Simulation summary

CCSD(T)//PBE0-D3(BJ) run on the gas-phase reaction BH2(OH) → BH + H2O (remark: not checked against measurements) finished: activation enthalpy at 298 K (one step) = 470.9 kJ/mol
PBE0-D3(BJ) run on gas-phase reaction Bi(vinyl)3 → BiH(vinyl)2 + C2H2 (remark: not checked against measurements; a lower saddle may have been missed) finished: activation enthalpy at 298 K (one step) = 266.2 kJ/mol, activation entropy at 298 K and 1 bar (one step) = 23 J/(mol K)
r²SCAN-D4//ωB97X-D3(BJ) run on gas-phase reaction MoOF4 + SiH3OH → MoO(OSiH3)F3 + HF, second reactant: a molecular model of a lone silanol, in its smallest model; surface modeled: silica (remark: not checked against measurements) finished: activation enthalpy at 298 K (from separated reactants, singlet path) = 6.7 kJ/mol
ωB97M-V//ωB97X-D3(BJ) run on gas-phase reaction MoH2Cp2 + Si(NH2)4 → MoH(NH2)Cp2 + SiH(NH2)3, second reactant: a molecular model of an amino group; surface modeled: silicon nitride (remark: not checked against measurements) finished: activation enthalpy at 298 K (from separated reactants, singlet path) = 225.4 kJ/mol
ωB97M-V//ωB97X-D3(BJ) run on gas-phase reaction Si(CH3)3(OCH3) + Si(OH)(NH2)3 → Si(CH3)3(OSi(NH2)3) + CH3OH, second reactant: a molecular model of a silanol on nitride; surface modeled: silicon nitride (remark: not checked against measurements) finished: activation enthalpy at 298 K (from separated reactants, singlet path) = 104.0 kJ/mol
r²SCAN-D4//PBE0-D3(BJ) run on gas-phase reaction TaH(NMe2)4 → Ta(NMe2)3 + HNMe2 (remark: not checked against measurements; the saddle lies below the separated products) finished: activation enthalpy at 298 K (one step) = 202.7 kJ/mol
r²SCAN-D4//PBE0-D3(BJ) run on gas-phase reaction Zr(NEtMe)4 + HF → ZrF(NEtMe)3 + HNEtMe (remark: not checked against measurements; the reactants first form a complex; the barrier from the reactants' complex may be much higher) finished: activation enthalpy at 298 K (one step, from separated reactants) = -59.5 kJ/mol
r²SCAN-D4//ωB97X-D3(BJ) run on gas-phase reaction CoCp(CO) + Si(OH)(NH2)3 → CoH(OSi(NH2)3)Cp(CO), second reactant: a molecular model of a silanol on nitride; surface modeled: silicon nitride (remark: not checked against measurements) finished: activation enthalpy at 298 K (from separated reactants, singlet path) = 40.4 kJ/mol
PBE0-D3(BJ) run on the gas-phase reaction MoCl4(PMe3)2 + H2 → MoHCl3(PMe3)2 + HCl (remark: not checked against measurements; oxidative addition wasn't searched) finished: activation enthalpy at 298 K (one step, from separated reactants) = 104.1 kJ/mol, activation entropy at 298 K and 1 bar (one step, from separated reactants) = -121 J/(mol K)
optB88-vdW//PBE0-D3(BJ) run on gas-phase reaction Al(N(CH3)2)(CH3)2 → AlH(CH3)2 + CH3NCH2 (remark: the same calculation in ωB97M-V missed its lab check on main-group barriers; the saddle lies below the separated products) finished: activation enthalpy at 298 K (one step) = 140.6 kJ/mol
PW6B95-D3(BJ)//ωB97X-D3(BJ) run on homogeneous gas reaction Zn(CH₃)₂ + CH₃ → Zn(CH₂)(CH₃) + CH₄ (abstraction route) (remark: the same calculation in ωB97M-V missed its lab check on activation energies) finished: activation enthalpy at 298 K (from separated reactants, doublet path) = 41.5 kJ/mol
ωB97M-V//ωB97X-D3(BJ) run on gas-phase oxidative addition Ru(C2H5)Cp(CO) + Si2H6 → Ru(C2H5)(SiH3)2Cp(CO) (remark: this method missed its lab check on activation energies) finished: activation enthalpy at 298 K (from separated reactants, singlet path) = 44.7 kJ/mol